DFT results

Q: What does rMS-RPBEl give for Y4Sb3Bi in Cmmm?
A: The density of electronic states g(E) within roughly 0.4 eV on either side of the Fermi level is 0.137 states/eV per atom.

Q: What does HSE06 give for Ag12 In3 Sn1 in P4/mmm?
A: The density of electronic states g(E) within roughly 0.4 eV on either side of the Fermi level is 0.254 states/eV per atom.

Q: What does r2SCAN give for Ru1 Ta15 in Pm-3m (at 2.5 GPa)?
A: The density of electronic states g(E) within roughly 0.4 eV on either side of the Fermi level is 1.113 states/eV per atom.

Task: estimate the r2SCAN result for Ba6 Hg1 In3 Zn2 in Immm.
Answer: density of electronic states g(E) within roughly 0.4 eV on either side of the Fermi level 0.738 states/eV per atom

Q: What does PBEsol give for HfNbMo2N4 in P-3m1 (P-3m1 order with 0% unlike pairs)?
A: The density of electronic states g(E) within roughly 0.4 eV on either side of the Fermi level is 0.463 states/eV per atom and the energy relative to the ordered P3m1 structure is -2.113 meV per atom.

Task: estimate the mBEEF result for Al1 Ga1 Ni2 Sn1 in P21/m.
Answer: density of electronic states g(E) within roughly 0.4 eV on either side of the Fermi level 0.241 states/eV per atom

Q: What does HSE06 give for In5 P1 Ru6 in Immm?
A: The density of electronic states g(E) within roughly 0.4 eV on either side of the Fermi level is 0.444 states/eV per atom.

Q: What does r2SCAN give for Co6 P4 Zr1 in P-6m2 (under biaxial strain of +2.4% in the (10-10) plane)?
A: The density of electronic states g(E) within roughly 0.4 eV on either side of the Fermi level is 0.676 states/eV per atom, the strain energy is 16.26 meV per atom and the average in-plane stress (tensile positive) is 9.363 GPa.

Q: What does HSE06 give for Cr2NiAu in P4/mmm?
A: The density of electronic states g(E) within roughly 0.4 eV on either side of the Fermi level is 0.483 states/eV per atom, the spin polarisation of the electronic states near the Fermi level is -15.40 % and the maximum local spin moment is 3.532 μB.

Q: What does r2SCAN give for Cr1 N4 Nb1 Zr2 in I-4m2 (collinear AFM, moments changing sign from one (110) plane to the next)?
A: The density of electronic states g(E) within roughly 0.4 eV on either side of the Fermi level is 0.398 states/eV per atom and the maximum local spin moment is 2.943 μB.

Q: What does r²SCAN+SOC give for Bi1 Ga2 Pd8 in C2/m?
A: The density of electronic states g(E) within roughly 0.4 eV on either side of the Fermi level is 0.407 states/eV per atom.

Task: estimate the AM05 result for F6 Li1 Ni1 Rb2 in Fm-3m (collinear AFM, moments changing sign from one (111) plane to the next).
Answer: density of electronic states g(E) within roughly 0.4 eV on either side of the Fermi level 0.321 states/eV per atom and maximum local spin moment 0.767 μB

Q: What does PBEsol give for Ca2LaIn9 in I4/mmm?
A: The density of electronic states g(E) within roughly 0.4 eV on either side of the Fermi level is 0.513 states/eV per atom.

Q: What does TM give for S7 Te1 W3 Zr1 in P3m1 (at 1 GPa) (remark: doubtful: the average over energy may be far from the value at the Fermi level itself, and can even change the other way)?
A: The density of electronic states g(E) within roughly 0.4 eV on either side of the Fermi level is 0.159 states/eV per atom.

Q: What does LDA give for Bi3 O2 Sr7 in I4/mmm?
A: The density of electronic states g(E) within roughly 0.4 eV on either side of the Fermi level is 0.424 states/eV per atom.

Q: What does r2SCAN give for Au5 Mg3 Pd1 Zn3 in Imm2?
A: The density of electronic states g(E) within roughly 0.4 eV on either side of the Fermi level is 0.247 states/eV per atom.